Calculated properties

When La2GaAlO6 (space group C2/m) is calculated with r2SCAN, the valence-band separation E<sub>v1</sub> − E<sub>v2</sub> is 0.11 eV.
When Ag4TeSe2 (space group P1) is calculated with r2SCAN, the valence-band separation E<sub>v1</sub> − E<sub>v2</sub> is 0.11 eV.
When BaSn<sub>2</sub>GeBr<sub>8</sub> (space group P2/m) is calculated with r2SCAN+rVV10, the valence-band separation E<sub>v1</sub> − E<sub>v2</sub> is 0.79 eV.
When RbUSbO6 (space group Imma) is calculated with r2SCAN, the valence-band separation E<sub>v1</sub> − E<sub>v2</sub> is 0.17 eV.
We ran r2SCAN+rVV10 on C<sub>12</sub>H<sub>28</sub>O<sub>4</sub>P<sub>2</sub>PtS<sub>4</sub> (space group P-1) and found that its valence-band separation E<sub>v1</sub> − E<sub>v2</sub> is 0.12 eV.
When BaMg<sub>2</sub>OsH<sub>8</sub> (space group P4<sub>2</sub>/mmc) is calculated with r2SCAN, the valence-band separation E<sub>v1</sub> − E<sub>v2</sub> is 0.00 eV.
When C<sub>3</sub>H<sub>3</sub>O<sub>2</sub>Br (space group Cmc2<sub>1</sub>) is calculated with r2SCAN+rVV10, the valence-band separation E<sub>v1</sub> − E<sub>v2</sub> is 0.53 eV.
When KSe<sub>3</sub> (space group C2) is calculated with r2SCAN+rVV10, the valence-band separation E<sub>v1</sub> − E<sub>v2</sub> is 0.58 eV.
We ran r2SCAN+rVV10 on TaC2H6TeCl5 (space group Cmc21) and found that its valence-band separation E<sub>v1</sub> − E<sub>v2</sub> is 0.00 eV.
When Rb2Mg2S3 (space group C2/m) is calculated with r2SCAN+rVV10, the valence-band separation E<sub>v1</sub> − E<sub>v2</sub> is 0.41 eV.
We ran r2SCAN on BiCuOS (space group P4/nmm) and found that its valence-band separation E<sub>v1</sub> − E<sub>v2</sub> is 0.00 eV.
When C<sub>3</sub>H<sub>5</sub>N<sub>9</sub>O<sub>3</sub> (space group P2<sub>1</sub>) is calculated with r2SCAN+rVV10, the valence-band separation E<sub>v1</sub> − E<sub>v2</sub> is 0.00 eV.
We ran r2SCAN on Na2TcH9 (space group P-62m) and found that its valence-band separation E<sub>v1</sub> − E<sub>v2</sub> is 0.00 eV.
We ran r2SCAN+rVV10 on Rb<sub>3</sub>LuCl<sub>6</sub> (space group R-3) and found that its valence-band separation E<sub>v1</sub> − E<sub>v2</sub> is 0.00 eV.
When TlBC<sub>4</sub>N<sub>4</sub> (space group I4<sub>1</sub>/a) is calculated with r2SCAN, the valence-band separation E<sub>v1</sub> − E<sub>v2</sub> is 0.00 eV.
We ran r2SCAN+rVV10 on ZnInGaSe<sub>4</sub> (space group I-4) and found that its valence-band separation E<sub>v1</sub> − E<sub>v2</sub> is 0.00 eV.
When BaSi<sub>2</sub>As<sub>2</sub> (space group P4<sub>2</sub>mc) is calculated with r2SCAN+rVV10, the valence-band separation E<sub>v1</sub> − E<sub>v2</sub> is 0.88 eV.
When K<sub>4</sub>V<sub>2</sub>S<sub>7</sub> (space group C2/m) is calculated with r2SCAN+rVV10, the valence-band separation E<sub>v1</sub> − E<sub>v2</sub> is 0.26 eV.
When monoclinic HoMoO4F (space group P2_1/c, No. 14) is calculated with r2SCAN, the valence-band separation E<sub>v1</sub> − E<sub>v2</sub> is 0.02 eV.
We ran r2SCAN on Tl2HgF8 (space group C2/m) and found that its valence-band separation E<sub>v1</sub> − E<sub>v2</sub> is 0.64 eV.
We ran r2SCAN on YScW<sub>2</sub>N<sub>6</sub> (space group C2/c) and found that its valence-band separation E<sub>v1</sub> − E<sub>v2</sub> is 0.15 eV.
When Rb<sub>2</sub>CaThO<sub>4</sub> (space group P2/m) is calculated with r2SCAN, the valence-band separation E<sub>v1</sub> − E<sub>v2</sub> is 0.40 eV.
We ran r2SCAN+rVV10 on RbTl<sub>3</sub>Br<sub>4</sub> (space group Cmmm) and found that its valence-band separation E<sub>v1</sub> − E<sub>v2</sub> is 0.81 eV.
When rhombohedral K4ZnU3N8 (space group R-3m, No. 166) is calculated with r2SCAN, the valence-band separation E<sub>v1</sub> − E<sub>v2</sub> is 0.30 eV.